Calculated properties

[HISS] defect complex of an oxygen vacancy and an added chlorine atom near the a-SiO2/a-InGaZnO4 heterointerface, distance from interface 1 into the amorphous InGaZnO4: 0.8 Å (remark: one site in one model; the glass itself may hold the carrier; involves a charge at which the stack's own anions bond to each other; the same calculation in HSE06 missed its lab check): (+3/+2) charge transition level above the VBM of amorphous InGaZnO4 = 0.49 eV